Simulation summary

ordered Mg$_{0.25}$Zn$_{0.75}$Se in P$\bar{4}$3m, cubic was studied in r2SCAN+rVV10, where its density equals 4.77 g/cm³, its energy above competing phases equals 18 meV/atom and its cohesive energy equals 3.17 eV/atom.
Within DFT (r2SCAN), TaPd5Te2 in I4/mmm is found to have a density of 10.17 g/cm³, an energy above competing phases of 2 meV/atom, a cohesive energy of 4.56 eV/atom and a states at Fermi level of 0.25 per eV per atom.
Zr$_{8}$Hf$_{8}$C$_{12}$F$_{9}$ in P$\bar{3}$m1, trigonal was studied in DFT (r2SCAN), where its density equals 8.61 g/cm³, its cohesive energy equals 7.21 eV/atom and its states at Fermi level equals 0.124 per eV per atom.
Within DFT (PBEsol), Pt$_{7}$Hf$_{6}$Ge$_{3}$As$_{4}$ in R3, rhombohedral is found to have a density of 12.41 g/cm³ and an energy above competing phases of 119 meV/atom.
VAgCs$_{2}$TeS$_{3}$ in Cc, monoclinic was studied in r2SCAN+rVV10, where its density equals 4.19 g/cm³, its energy above competing phases equals 48 meV/atom and its cohesive energy equals 3.73 eV/atom.
Within DFT (r2SCAN), ScZr4Ir2Cu3Sn5 in C2 is found to have a density of 8.50 g/cm³, an energy above competing phases of -50 meV/atom and a cohesive energy of 5.28 eV/atom.
Within DFT (r2SCAN), Nb$_{2}$Ta$_{2}$C$_{3}$As$_{2}$ in R$\bar{3}$m, rhombohedral is found to have a density of 9.92 g/cm³, a cohesive energy of 6.89 eV/atom and a states at Fermi level of 0.279 per eV per atom.
ordered Cd$_{0.25}$Zn$_{0.75}$O in I$\bar{4}$2m, tetragonal was studied in r2SCAN+rVV10, where its density equals 6.09 g/cm³, its energy above competing phases equals 49 meV/atom and its cohesive energy equals 3.73 eV/atom.
PaCu$_{24}$As$_{7}$S$_{32}$ in P$\bar{4}$2m, tetragonal was studied in r2SCANh, where its density equals 4.67 g/cm³ and its energy above competing phases equals 24 meV/atom.
ordered Ba$_{0.5}$Sr$_{0.5}$Be$_{2}$N$_{2}$ in P4/mmm, tetragonal was studied in r2SCAN+rVV10, where its density equals 5.10 g/cm³, its energy above competing phases equals 62 meV/atom and its cohesive energy equals 5.05 eV/atom.
GaTlSe$_{2}$ in I4/mcm, tetragonal was studied in r2SCAN+rVV10, where its density equals 6.94 g/cm³, its energy above competing phases equals -81 meV/atom and its cohesive energy equals 3.37 eV/atom. Experimentally, it has a density of 6.72 g/cm³ (TlSe type, high-pressure form II, directly measured density).
YbRhGaGe in Pnma was studied in DFT (r2SCAN), where its density equals 9.73 g/cm³, its energy above competing phases equals 45 meV/atom, its cohesive energy equals 4.32 eV/atom and its states at Fermi level equals 0.92 per eV per atom.
Ni$_{12}$TaGe$_{3}$ in P4/mmm, tetragonal was studied in DFT (r2SCAN), where its density equals 10.15 g/cm³, its energy above competing phases equals 0 meV/atom, its cohesive energy equals 4.98 eV/atom and its states at Fermi level equals 0.22 per eV per atom.
Within DFT (r2SCAN), Ni$_{4}$ScAs$_{2}$ in Cmmm, orthorhombic is found to have a density of 7.47 g/cm³, an energy above competing phases of 184 meV/atom, a cohesive energy of 4.48 eV/atom and a states at Fermi level of 0.72 per eV per atom.
Within DFT (r2SCAN), Pt$_{4}$Ta in I4/m, tetragonal is found to have a density of 20.49 g/cm³, an energy above competing phases of 58 meV/atom, a cohesive energy of 6.73 eV/atom and a states at Fermi level of 0.98 per eV per atom.
LiGaS2 in I-42d was studied in DFT (r2SCAN), where its density equals 2.93 g/cm³, its energy above competing phases equals -103 meV/atom and its cohesive energy equals 3.77 eV/atom. Measurements on LiGaS2 (Pna21) find a density of 2.94 g/cm³ (calculated X-ray density).
NiY$_{3}$Si$_{3}$ in C2/m, monoclinic was studied in DFT (r2SCAN), where its density equals 4.79 g/cm³, its energy above competing phases equals -23 meV/atom, its cohesive energy equals 5.33 eV/atom and its states at Fermi level equals 0.40 per eV per atom.
Within DFT (r2SCAN), Ti6PtCd in Pm-3 is found to have a density of 7.40 g/cm³, an energy above competing phases of 53 meV/atom, a cohesive energy of 4.68 eV/atom and a states at Fermi level of 1.05 per eV per atom.
CuInZr2S6 in P-1 was studied in r2SCAN+rVV10, where its density equals 4.26 g/cm³ and its cohesive energy equals 5.01 eV/atom.
TiGeVO$_{6}$ in P4$_{2}$nm, tetragonal was studied in r2SCAN+U, where its density equals 5.00 g/cm³ and its energy above competing phases equals 16 meV/atom.
Within DFT (r2SCAN), TiZn$_{4}$Ge$_{2}$SiN$_{8}$ in P1, triclinic is found to have a density of 5.48 g/cm³, an energy above competing phases of 14 meV/atom and a cohesive energy of 4.47 eV/atom.
Within r2SCAN+rVV10, BiLaSe in P4/nmm, tetragonal is found to have a density of 8.06 g/cm³, an energy above competing phases of -72 meV/atom, a cohesive energy of 4.82 eV/atom and a states at Fermi level of 0.06 per eV per atom.
HfMn$_{2}$O$_{6}$ in P$\bar{3}$1m, trigonal was studied in DFT (r2SCAN), where its density equals 6.94 g/cm³, its energy above competing phases equals -2 meV/atom and its cohesive energy equals 5.93 eV/atom.
Within DFT (r2SCAN), MoTiC$_{2}$ in R$\bar{3}$m, rhombohedral is found to have a density of 6.85 g/cm³, an energy above competing phases of 109 meV/atom, a cohesive energy of 6.91 eV/atom and a states at Fermi level of 0.31 per eV per atom.